Compound, Space group, System, Theory, Remark, Result
VMoPt14, "P4/mmm, No. 123", "neutral missing Pt atom (site 4 of 5), cell size N_atoms = 32", r²SCAN, -, average outward movement of the atoms coordinating the defect site -0.075 angstrom; largest displacement of a host atom 0.092 angstrom
In4Ga2P3As3, P-4m2, "neutral As vacancy (next to 4 In), 24-atom cell", r²SCAN, -, average outward movement of the atoms coordinating the defect site -0.218 angstrom; largest displacement of a host atom 0.229 angstrom
Cd3Zn2S3Te2, "I-4m2, No. 119", "neutral missing Cd atom (next to 4 S), cell size N_atoms = 30", r²SCAN, -, average outward movement of the atoms coordinating the defect site -0.069 angstrom; largest displacement of a host atom 0.225 angstrom
MnFe2Ni, "P3m1, No. 156", "neutral Fe on the Ni site, cell size N_atoms = 36", r²SCAN, "doubtful: the cells may differ in a second way, such as a distortion that only some of them made, so their differences needn't come from the stated change", average outward movement of the atoms coordinating the defect site 0.026 angstrom; largest displacement of a host atom 0.185 angstrom
Ga6P5As, "P2, No. 3", "neutral missing Ga atom (next to 1 As and 3 P), cell size N_atoms = 24", r²SCAN, -, average outward movement of the atoms coordinating the defect site -0.062 angstrom; largest displacement of a host atom 0.182 angstrom
TaNi7, "P-6m2, No. 187", "neutral missing Ni atom (site 3 of 3), cell size N_atoms = 24", r²SCAN, -, average outward movement of the atoms coordinating the defect site -0.023 angstrom; largest displacement of a host atom 0.105 angstrom
GeSiC2, "R3m, No. 160", "neutral missing Ge atom, cell size N_atoms = 28", r2SCAN+D3(BJ), doubtful: a label or description may not fit the structure that was computed, average outward movement of the atoms coordinating the defect site 0.163 angstrom
Sc6In2N, "Fm-3m, No. 225", "neutral missing In atom, cell size N_atoms = 36", r²SCAN, -, average outward movement of the atoms coordinating the defect site 0.021 angstrom; largest displacement of a host atom 0.025 angstrom
HfTa2NbC4, "Pmm2, No. 25", "neutral missing Ta atom (site 1 of 2), cell size N_atoms = 32", r²SCAN, -, average outward movement of the atoms coordinating the defect site 0.056 angstrom; largest displacement of a host atom 0.065 angstrom
Sr2Ir3PtGa4, "P-4m2, No. 115", "neutral Pt on the Ga site (site 1 of 3), cell size N_atoms = 30", r²SCAN, -, average outward movement of the atoms coordinating the defect site 0.088 angstrom; largest displacement of a host atom 0.089 angstrom
Cu7GaAl4, "P-1, No. 2", "neutral missing Cu atom (next to 5 Al, 6 Cu and 1 Ga), cell size N_atoms = 24", r²SCAN, -, average outward movement of the atoms coordinating the defect site -0.026 angstrom; largest displacement of a host atom 0.115 angstrom
KNaS, P4/nmm, "neutral K-on-Na antisite, 24-atom cell", r²SCAN, -, average outward movement of the atoms coordinating the defect site 0.136 angstrom; largest displacement of a host atom 0.136 angstrom
Mg2Pb5S4Se3, "R3m, No. 160", "neutral missing S atom (site 3 of 4), cell size N_atoms = 42", HSE06, -, average outward movement of the atoms coordinating the defect site -0.093 angstrom; largest displacement of a host atom 0.129 angstrom
AgZnBi, "C2/m, No. 12", "neutral Zn on the Bi site, cell size N_atoms = 24", PBEsol, doubtful: a reported test of magnetic order or of stability may not show what is said of it, average outward movement of the atoms coordinating the defect site -0.018 angstrom; largest displacement of a host atom 0.395 angstrom
Au2Zn2In, "P4/mbm, No. 127", "neutral Au on the In site, cell size N_atoms = 30", r²SCAN, -, average outward movement of the atoms coordinating the defect site -0.077 angstrom; largest displacement of a host atom 0.114 angstrom
NaIn2GaF6, "Fm-3m, No. 225", "neutral In on the Ga site, cell size N_atoms = 40", r²SCAN, -, average outward movement of the atoms coordinating the defect site 0.156 angstrom; largest displacement of a host atom 0.156 angstrom
Ag2CrO2, P-3m1, "neutral O vacancy, 35-atom cell", r²SCAN, -, average outward movement of the atoms coordinating the defect site 0.055 angstrom; largest displacement of a host atom 0.055 angstrom
MgCdSSe, "Cm, No. 8", "neutral missing Mg atom (next to 3 S and 1 Se), cell size N_atoms = 36", r²SCAN, -, average outward movement of the atoms coordinating the defect site 0.103 angstrom; largest displacement of a host atom 0.219 angstrom
SrLaO, P-1, "neutral La vacancy (site 2 of 2), 36-atom cell", r²SCAN, -, average outward movement of the atoms coordinating the defect site 0.340 angstrom; largest displacement of a host atom 0.369 angstrom
TiNi5Cu2, I4/mmm, "neutral Ti vacancy, 32-atom cell", r²SCAN, -, average outward movement of the atoms coordinating the defect site -0.070 angstrom; largest displacement of a host atom 0.079 angstrom
Fe4CoAl, "P4/mmm, No. 123", "neutral Fe on the Al site, cell size N_atoms = 24", r²SCAN, -, average outward movement of the atoms coordinating the defect site -0.012 angstrom; largest displacement of a host atom 0.054 angstrom
Cu3VS4, I-42m, "neutral Cu vacancy (site 1 of 2), 32-atom cell", PBEsol, -, average outward movement of the atoms coordinating the defect site -0.042 angstrom; largest displacement of a host atom 0.066 angstrom
Y3Cu4Si2, C2/m, "neutral Cu vacancy (next to 1 Cu and 2 Si), 27-atom cell", r²SCAN, -, average outward movement of the atoms coordinating the defect site 0.066 angstrom; largest displacement of a host atom 0.131 angstrom
BaAgI3, "C2/m, No. 12", "neutral missing Ba atom, cell size N_atoms = 30", PBEsol, -, average outward movement of the atoms coordinating the defect site 0.040 angstrom; largest displacement of a host atom 0.753 angstrom